First-principles data

crystal	symmetry	case	theory	remark	result
m-ZrO₂	-	Ge_Zr center, neutral, 1e20 defects/cm³	HSE06 (partly with r²SCAN force constants) + T-matrix and Boltzmann transport	the same calculation in r2SCAN missed its lab check; the host's anharmonic force constants fit less well than usual	mean phonon-defect scattering rate τ⁻¹ at a frequency of 1.5 THz 1.5 ns⁻¹; mean phonon-defect scattering rate τ⁻¹ at a frequency of 2 THz 6.3 ns⁻¹; mean phonon-defect scattering rate τ⁻¹ at a frequency of 3 THz 84 ns⁻¹; mean phonon-defect scattering rate τ⁻¹ at a frequency of 4 THz 86 ns⁻¹; mean phonon-defect scattering rate τ⁻¹ at a frequency of 6 THz 80 ns⁻¹; mean phonon-defect scattering rate τ⁻¹ at a frequency of 8 THz 120 ns⁻¹
ZnInGaO₄	R3m, No. 160	N_O center, ordered model, (3 Ga + 1 Zn)-coordinated O site, charge -1, no free-carrier scattering, 1e20 defects/cm³	PBEsol (partly with r²SCAN force constants) + T-matrix and Boltzmann transport	the same calculation in r2SCAN missed its lab check on dopants that give free carriers; the defect's scattering is probably a little low; the real, disordered material conducts heat much less well	mean phonon-defect scattering rate τ⁻¹ at a frequency of 1.5 THz 0.46 ns⁻¹
tetragonal rutile SnO₂	-	Cr_Sn center, neutral, 2 unpaired electrons, 1e20 defects/cm³	HSE06 (partly with r²SCAN force constants) + T-matrix and Boltzmann transport	the same calculation in r2SCAN missed its lab check; leaves out scattering by the defect's spin or reorientation	mean phonon-defect scattering rate τ⁻¹ at a frequency of 1.5 THz 0.76 ns⁻¹; mean phonon-defect scattering rate τ⁻¹ at a frequency of 2 THz 2.3 ns⁻¹; mean phonon-defect scattering rate τ⁻¹ at a frequency of 3 THz 9.9 ns⁻¹; mean phonon-defect scattering rate τ⁻¹ at a frequency of 4 THz 40 ns⁻¹; mean phonon-defect scattering rate τ⁻¹ at a frequency of 6 THz 69 ns⁻¹; mean phonon-defect scattering rate τ⁻¹ at a frequency of 8 THz 94 ns⁻¹
Si-I	-	Ba_Si center, charge +1, 1 unpaired electron, Ba relaxed off the site, no free-carrier scattering, 1e20 defects/cm³	HSE06 (partly with r²SCAN force constants) + T-matrix and Boltzmann transport	the same calculation in r2SCAN missed its lab check on dopants that give free carriers; leaves out scattering by the defect's spin or reorientation; from a small supercell, whose images affect the defect strongly; rough, as an atom is too loosely held to be harmonic	mean phonon-defect scattering rate τ⁻¹ at a frequency of 1 THz 1.9 ns⁻¹; mean phonon-defect scattering rate τ⁻¹ at a frequency of 1.5 THz 250 ns⁻¹; mean phonon-defect scattering rate τ⁻¹ at a frequency of 2 THz 260 ns⁻¹; mean phonon-defect scattering rate τ⁻¹ at a frequency of 3 THz 110 ns⁻¹; mean phonon-defect scattering rate τ⁻¹ at a frequency of 4 THz 200 ns⁻¹; mean phonon-defect scattering rate τ⁻¹ at a frequency of 6 THz 200 ns⁻¹
2H-AlN	-	W_Al center, charge +2, 1 unpaired electron, no free-carrier scattering, 1e20 defects/cm³	r²SCAN + T-matrix and Boltzmann transport	this method missed its lab check on dopants that give free carriers; the defect's scattering is probably a little low; leaves out scattering by the defect's spin or reorientation; the force constants are rough	mean phonon-defect scattering rate τ⁻¹ at a frequency of 2 THz 27 ns⁻¹; mean phonon-defect scattering rate τ⁻¹ at a frequency of 3 THz 320 ns⁻¹; mean phonon-defect scattering rate τ⁻¹ at a frequency of 4 THz 250 ns⁻¹; mean phonon-defect scattering rate τ⁻¹ at a frequency of 6 THz 120 ns⁻¹; mean phonon-defect scattering rate τ⁻¹ at a frequency of 8 THz 110 ns⁻¹; mean phonon-defect scattering rate τ⁻¹ at a frequency of 12 THz 150 ns⁻¹
alpha-Ge	-	Ptᵢ center, neutral, 1e20 defects/cm³	PBEsol (partly with r²SCAN force constants) + T-matrix and Boltzmann transport	the same calculation in r2SCAN missed its lab check; from a small supercell, whose images affect the defect strongly; the host's gap nearly or wholly closes in this functional; rough, as an atom is too loosely held to be harmonic; sensitive to a small gap between the defect's levels	mean phonon-defect scattering rate τ⁻¹ at a frequency of 0.5 THz 0.22 ns⁻¹; mean phonon-defect scattering rate τ⁻¹ at a frequency of 1 THz 85 ns⁻¹; mean phonon-defect scattering rate τ⁻¹ at a frequency of 1.5 THz 30 ns⁻¹; mean phonon-defect scattering rate τ⁻¹ at a frequency of 2 THz 75 ns⁻¹; mean phonon-defect scattering rate τ⁻¹ at a frequency of 3 THz 88 ns⁻¹; mean phonon-defect scattering rate τ⁻¹ at a frequency of 4 THz 58 ns⁻¹
β-Si3N4	P63/m	H on N's site, 2c (on the threefold axis) N site, charge -2, H relaxed off the site, like an interstitial beside a vacancy, no free-carrier scattering, 1e20 defects/cm³	HSE06 (partly with r²SCAN force constants) + T-matrix and Boltzmann transport	the same calculation in r2SCAN missed its lab check on dopants that give free carriers; the defect's scattering is probably a little low; this method makes the pure crystal's conductivity far too high; rough, as an atom is too loosely held to be harmonic	mean phonon-defect scattering rate τ⁻¹ at a frequency of 2 THz 1.3 ns⁻¹; mean phonon-defect scattering rate τ⁻¹ at a frequency of 3 THz 8.7 ns⁻¹; mean phonon-defect scattering rate τ⁻¹ at a frequency of 4 THz 23 ns⁻¹; mean phonon-defect scattering rate τ⁻¹ at a frequency of 6 THz 130 ns⁻¹; mean phonon-defect scattering rate τ⁻¹ at a frequency of 8 THz 140 ns⁻¹; mean phonon-defect scattering rate τ⁻¹ at a frequency of 12 THz 150 ns⁻¹
ZB InAs	-	H_As center, neutral, H relaxed off the site, like an interstitial beside a vacancy, 1e20 defects/cm³	PBEsol (partly with r²SCAN force constants) + T-matrix and Boltzmann transport	the same calculation in r2SCAN missed its lab check; from a small supercell, whose images affect the defect strongly; the host's gap nearly or wholly closes in this functional; rough, as a distortion around the defect is nearly unstable	mean phonon-defect scattering rate τ⁻¹ at a frequency of 0.5 THz 0.56 ns⁻¹; mean phonon-defect scattering rate τ⁻¹ at a frequency of 1 THz 55 ns⁻¹; mean phonon-defect scattering rate τ⁻¹ at a frequency of 1.5 THz 70 ns⁻¹; mean phonon-defect scattering rate τ⁻¹ at a frequency of 2 THz 63 ns⁻¹
zinc-blende GaSb	F-43m	Mn on Ga's site, charge -1, 5 unpaired electrons, no free-carrier scattering, 1e20 defects/cm³	r²SCAN + T-matrix and Boltzmann transport	this method missed its lab check on dopants that give free carriers; the defect's scattering is probably a little low; leaves out scattering by the defect's spin or reorientation	mean phonon-defect scattering rate τ⁻¹ at a frequency of 0.5 THz 0.082 ns⁻¹; mean phonon-defect scattering rate τ⁻¹ at a frequency of 1 THz 2.4 ns⁻¹; mean phonon-defect scattering rate τ⁻¹ at a frequency of 1.5 THz 35 ns⁻¹; mean phonon-defect scattering rate τ⁻¹ at a frequency of 2 THz 29 ns⁻¹; mean phonon-defect scattering rate τ⁻¹ at a frequency of 3 THz 2.8 ns⁻¹
cubic AlP	-	Ta_Al center, charge +2, no free-carrier scattering, 1e20 defects/cm³	PBEsol (partly with r²SCAN force constants) + T-matrix and Boltzmann transport	the same calculation in r2SCAN missed its lab check on dopants that give free carriers; the defect's scattering is probably a little low; from a small supercell, whose images affect the defect strongly	mean phonon-defect scattering rate τ⁻¹ at a frequency of 1 THz 2.4 ns⁻¹; mean phonon-defect scattering rate τ⁻¹ at a frequency of 1.5 THz 30 ns⁻¹; mean phonon-defect scattering rate τ⁻¹ at a frequency of 2 THz 440 ns⁻¹; mean phonon-defect scattering rate τ⁻¹ at a frequency of 3 THz 130 ns⁻¹; mean phonon-defect scattering rate τ⁻¹ at a frequency of 4 THz 120 ns⁻¹; mean phonon-defect scattering rate τ⁻¹ at a frequency of 6 THz 88 ns⁻¹